First-principles data

Compound	Space group	Case	Theory	Remark	Result
tetragonal GaIn4Au3Ba2	P-4m2	-0.5% biaxial strain in the (100) plane	PBEsol	doubtful	total energy per atom referenced to zero strain 0.492 meV/atom
tetragonal Zn5RuSc	P4/mmm	+2.4% biaxial strain in the (001) plane, other dimensions held	MS-PBEl	doubtful: the differences between the cells may be largely numerical noise or rounding	total energy per atom referenced to zero strain 12.84 meV/atom; direction-averaged in-plane stress σ_ip (positive for tension) 5.498 GPa
monoclinic Mg3Sr2BaO6	C2	+4.5% shear strain between [100] and [010]	PET-OMat-S+D3(BJ) (machine-learned potential)	-	total energy per atom referenced to zero strain 3.884 meV/atom; shearing stress (τ) 1.720 GPa
tetragonal PdMn2Hf3	P4/mmm	+2% biaxial strain in the (110) plane, other dimensions held	SevenNet-0 (machine-learned potential)	-	total energy per atom referenced to zero strain 13.17 meV/atom; direction-averaged in-plane stress σ_ip (positive for tension) 6.184 GPa
α-SrSiO3	C2/c	-1.5% biaxial strain in the (010) plane, other dimensions held	r2SCAN	-	total energy per atom referenced to zero strain 4.905 meV/atom; direction-averaged in-plane stress σ_ip (positive for tension) -3.245 GPa
trigonal GePb8C3	P3m1	-1% biaxial strain in the (0001) plane	rev-vdW-DF2	doubtful	total energy per atom referenced to zero strain 1.772 meV/atom
fcc Ar	Fm-3m	+0.8% biaxial strain in the (111) plane	SCAN+rVV10	-	total energy per atom referenced to zero strain -0.417 meV/atom; direction-averaged in-plane stress σ_ip (positive for tension) 0.097 GPa
monoclinic WPO4F	C2/c	+1% biaxial strain in the (001) plane	PET-OMat-S (machine-learned potential)	-	total energy per atom referenced to zero strain 1.069 meV/atom; direction-averaged in-plane stress σ_ip (positive for tension) 1.223 GPa
φ-In2Ag	I4/mcm	-1.5% uniaxial strain along [001]	HSE06	doubtful: the k-mesh, or the interpolation on it, may be too coarse	total energy per atom referenced to zero strain 0.667 meV/atom; longitudinal stress in uniaxial tension (+) or compression (−) -1.098 GPa
orthorhombic RuTiSi	Pnma	+2% uniaxial strain along [010], other dimensions held	r2SCAN	-	total energy per atom referenced to zero strain 5.318 meV/atom; longitudinal stress in uniaxial tension (+) or compression (−) 5.853 GPa
orthorhombic Ir10VTa	Imm2	+3.6% biaxial strain in the (001) plane, other dimensions held	PET-OMat-S (machine-learned potential)	-	total energy per atom referenced to zero strain 77.39 meV/atom; direction-averaged in-plane stress σ_ip (positive for tension) 21.89 GPa
tetragonal Ag2BaAs2	I4/mmm	+0.8% uniaxial strain along [001]	PET-MAD-S 1.6 (machine-learned potential)	-	total energy per atom referenced to zero strain 0.255 meV/atom; longitudinal stress in uniaxial tension (+) or compression (−) 0.458 GPa
trigonal Ga3Mn2	P-3m1	-3.6% biaxial strain in the (0001) plane, other dimensions held	LDA	-	total energy per atom referenced to zero strain 48.21 meV/atom; direction-averaged in-plane stress σ_ip (positive for tension) -17.17 GPa
rhombohedral ordered Al0.5Ga1.5O3	R3	+3% biaxial strain in the (0001) plane	CHGNet 0.3.0 (machine-learned potential)	-	total energy per atom referenced to zero strain 20.15 meV/atom; direction-averaged in-plane stress σ_ip (positive for tension) 10.54 GPa
RuIrNi2Al4	Pmm2	+1.5% biaxial strain in the (001) plane	PBEsol	-	total energy per atom referenced to zero strain 6.475 meV/atom; direction-averaged in-plane stress σ_ip (positive for tension) 5.355 GPa
rhombohedral Hg3CdBe3S7	R3m	+1% uniaxial strain along [0001]	PBEsol	-	total energy per atom referenced to zero strain 0.750 meV/atom; longitudinal stress in uniaxial tension (+) or compression (−) 1.228 GPa
tetragonal FeMoTi6	I4/mmm	+1.5% uniaxial strain along [001]	EAM (force field)	-	total energy per atom referenced to zero strain 0.311 meV/atom; longitudinal stress in uniaxial tension (+) or compression (−) 0.357 GPa
orthorhombic IrCo5Ti6	Immm	+2% uniaxial strain along [010], other dimensions held	PET-OMat-S (machine-learned potential)	-	total energy per atom referenced to zero strain 3.892 meV/atom; longitudinal stress in uniaxial tension (+) or compression (−) 4.506 GPa
O1-NiO2	-	+2.25% shear strain between [11-20] and [1-100]	r2SCAN+D3(BJ)	-	total energy per atom referenced to zero strain 2.274 meV/atom; shearing stress (τ) 3.337 GPa
MoRuCo	Amm2	+1% biaxial strain in the (001) plane, other dimensions held	MACE-MPA-0 (machine-learned potential)	-	total energy per atom referenced to zero strain 5.127 meV/atom; direction-averaged in-plane stress σ_ip (positive for tension) 5.945 GPa
tetragonal NiCoV2Si2	P-4m2	-0.5% biaxial strain in the (001) plane	MACE-MPA-0 (machine-learned potential)	-	total energy per atom referenced to zero strain 0.542 meV/atom; direction-averaged in-plane stress σ_ip (positive for tension) -1.263 GPa
In2Ga2BAs5	Cm	+1% uniaxial strain along [100]	PBEsol	-	total energy per atom referenced to zero strain 0.833 meV/atom; longitudinal stress in uniaxial tension (+) or compression (−) 1.204 GPa
MoReSe4	-	sheet, +1% uniaxial strain along a shortest lattice vector, other dimensions held	PET-OMat-S (machine-learned potential)	-	total energy per atom referenced to zero strain 0.514 meV/atom; uniaxial membrane stress (negative in compression) 0.575 N/m
orthorhombic AgAuLa2Mg4	Amm2	+1.2% biaxial strain in the (010) plane	PET-MAD-S 1.6 (machine-learned potential)	-	total energy per atom referenced to zero strain 1.333 meV/atom; direction-averaged in-plane stress σ_ip (positive for tension) 0.659 GPa